Calculated properties

Within r2SCAN+rVV10, Cs3NbOS3 (No. 160) is found to have a hole eff. mass (ab plane) of 1.7 m0 and a c-axis hole effective mass of 4.2 m0.

KLa2NbO6 (No. 12) was studied in r²SCAN, where its effective hole mass parallel to b equals 3.6 m0, its hole effective mass along the a axis equals 5.8 m0 and its effective hole mass along the ab-plane normal equals 30 m0.

Sr2MgRhO6 (No. 87) was studied in r²SCAN, where its hole eff. mass (ab plane) equals 3.0 m0 and its c-axis hole effective mass equals 13 m0.

MnGeS4 (C2/m) was studied in r2SCAN+rVV10, where its hole effective mass at 2 degrees from the direction perpendicular to the bc plane equals 0.34 m0, its effective hole mass parallel to b equals 3.1 m0 and its hole effective mass at 2° from the c axis equals 3.9 m0.

Ag2NiTi2Se6 (P-31m) was studied in r²SCAN, where its hole eff. mass (ab plane) equals 0.32 m0 and its c-axis hole effective mass equals 1.4 m0.

CsMn2PdBr8 (P-1) was studied in r2SCAN+U+rVV10, where its m_h* at 7° from [10−1] equals 5.1 m0, its m_h* at 23° from [111] equals 14 m0 and its m_h* at 24° from [1−11] equals 23 m0.

MgBr2·H2O (No. 62) was studied in r2SCAN+rVV10, where its effective hole mass parallel to b equals 0.94 m0, its c-axis hole effective mass equals 8.6 m0 and its hole effective mass along the a axis equals 8.7 m0.

Within r2SCAN+rVV10, Al3Te3I (No. 62) is found to have an effective hole mass parallel to b of 1.9 m0, a c-axis hole effective mass of 7.6 m0 and a hole effective mass along the a axis of 8.9 m0.

NaFe(SeO3)2 (No. 62) was studied in r2SCAN+U, where its hole effective mass along the a axis equals 2.1 m0, its effective hole mass parallel to b equals 7.9 m0 and its c-axis hole effective mass equals 13 m0.

Within r2SCAN+rVV10, TlInGeCl6 (No. 149) is found to have a hole eff. mass (ab plane) of 2.8 m0 and a c-axis hole effective mass of 2.1 m0.

Within r2SCAN+rVV10, CsCu2Sc3Te6 (No. 12) is found to have an effective hole mass parallel to b of 0.13 m0, a m_h* at 3° from [10−1] of 0.40 m0 and an effective mass of holes at 27° to the ab-plane normal of 1.2 m0.

Within r2SCAN+U, Na2MgMoO4 (No. 10) is found to have an effective hole mass parallel to b of 2.1 m0, a m* of holes at 7° from the a-axis of 2.3 m0 and an effective mass of holes at 7° to the ab-plane normal of 8.6 m0.